The (101) facet of In2Ir [I4/mcm, no. 140] (film 4.3 angstroms in thickness) was studied in r2SCAN+rVV10, where its density of states within about 0.2 eV of the Fermi level equals 0.442 states/eV per atom.

Within DFT-HSE06, the (110) facet of Pt2YLa [Amm2, no. 38] (film 10.2 angstroms in thickness) is found to have a density of states within about 0.2 eV of the Fermi level of 0.652 states/eV per atom.

Within DFT-HSE06, the (110) surface of NbW4 [C2/m] (8.5 Å film) is found to have a density of states within about 0.2 eV of the Fermi level of 0.576 states/eV per atom.

Within SCAN+rVV10, YZr2Ga [Cmcm] is found to have a density of states within about 0.2 eV of the Fermi level of 1.084 states/eV per atom.

Within DFT-PBEsol, the (100) facet of WTiO3 [C2/m, no. 12] (film 20.8 angstroms in thickness) is found to have a density of states within about 0.2 eV of the Fermi level of 0.461 states/eV per atom.

Pt2Rh2Ti3 [C2/m, no. 12] was studied in DFT-HSE06, where its density of states within about 0.2 eV of the Fermi level equals 0.483 states/eV per atom.

Within DFT-PBEsol, the (001) facet of Sn3InAg [C2/m, no. 12] (film 17.4 angstroms in thickness) is found to have a density of states within about 0.2 eV of the Fermi level of 0.490 states/eV per atom.

The (11-20) facet of AgAu2Nb [R3m, no. 160] (film 5.8 angstroms in thickness) was studied in DFT-r2SCAN, where its density of states within about 0.2 eV of the Fermi level equals 0.770 states/eV per atom.

Within DFT-r2SCAN, the (100) facet of Ni3Ru4 [C2/m, no. 12] (film 8.5 angstroms in thickness) is found to have a density of states within about 0.2 eV of the Fermi level of 1.355 states/eV per atom.

Y4NbN5 [I4] was studied in DFT-PBEsol, where its density of states within about 0.2 eV of the Fermi level equals 0.272 states/eV per atom, its shear modulus (Hill average) equals 130.7 GPa, its Young's modulus (Hill average) equals 311.3 GPa, its elastic constant C11 equals 405.1 GPa, its elastic constant C12 equals 99.29 GPa and its elastic constant C13 equals 73.91 GPa.

Within DFT (LDA), the (110) facet of CrMo [Pm-3m, no. 221] (film 8.4 angstroms in thickness) is found to have a density of states within about 0.2 eV of the Fermi level of 1.166 states/eV per atom.

The (110) facet of Pt5Ti3 [P4/mmm, no. 123] (film 11.7 angstroms in thickness) was studied in DFT-HSE06, where its density of states within about 0.2 eV of the Fermi level equals 0.495 states/eV per atom.